Computed values

| Compound | Symmetry | Case | Functional | Remark | Result |
|---|---|---|---|---|---|
| 4H-SiC | P63mc | interstitial O, 4H polytype, charge 0, Cs symmetry, local vibrational mode: the only one, an asymmetric C-O-Si stretch | DFT (r2SCAN) | - | share of the mode's kinetic energy (on the defect's O) 0.61; share of the mode's kinetic energy (on a C 1.41 Å from the defect's O) 0.31; share of the mode's kinetic energy (on a Si 1.59 Å from the defect's O) 0.05; angle of the motion from the c axis (for the defect's O) 7 degrees |
| amorphous Ga2O3 | - | O atom (bonded to 3 Ga at 1.84 to 1.93 Å), defect-free, melt-quenched sample 3 | HSE06 on r²SCAN geometries | such values missed their lab check; a learned potential made the glass | quadrupole coupling C_Q of ¹⁷O 5.29 MHz |
| free-standing (-101) slab of monoclinic (P21/c) HfO2 with 8 cation layers | - | 2 O per face in a 35 Å² surface unit cell, each replaced with 2 F | r²SCAN+rVV10 | not checked against measurements | mean cation Bader charge in cation layer 1 (counted from the surface, mean of both faces) 2.70 e; mean cation Bader charge in cation layer 2 (counted from the surface, mean of both faces) 2.66 e; mean cation Bader charge in cation layer 3 (counted from the surface, mean of both faces) 2.65 e; mean cation Bader charge in cation layer 4 (counted from the surface, mean of both faces) 2.65 e |
| N at the coincidence interface of Ir(111) with N-terminated wurtzite AlN(000-1) | - | interfacial solute density of one atom per 0.77 nm², 4:3 surface cells in coincidence at 30°, AlN side strained by 1% and 1% | DFT (r2SCAN) | this method missed its lab check; an idealized interface, with no sites tried inside the AlN; includes a transfer of charge that parted faces wouldn't have | Rice-Wang change in the work of separation per solute atom (negative if embrittling) (solute on the AlN fracture surface) -1.01 eV; change in the work of separation per area (solute on the AlN fracture surface) -0.21 J/m² |